{"formula": "ordered Sc0.5Al0.5N(11-20) slab", "sg": "No. 166", "case": "thickness t = 9.1 Å", "xc": "optB88-vdW", "remark": "doubtful: it includes the strain energy of another functional's geometry", "γ_surf [J/m^2]": 2.89}
{"formula": "CoNiSi4(11-20) slab", "sg": "No. 166", "case": "thickness t = 7.5 Å", "xc": "SevenNet-0 (machine-learned potential)", "γ_surf [J/m^2]": 1.00}
{"formula": "AuCoAs2(11-20) slab", "sg": "No. 164", "case": "thickness t = 7.7 Å", "xc": "PBE", "γ_surf [J/m^2]": 0.65}
{"formula": "alpha-Zr", "sg": "P63/mmc", "case": "(10-10) surface, 5.5 Å film", "xc": "EAM (force field)", "remark": "doubtful: the cell's symmetry or starting geometry may have kept it from a lower structure", "γ_surf [J/m^2]": 1.64, "lab value": "Zr (α (hcp), P63/mmc): mean surface energy 1.9 J/m²"}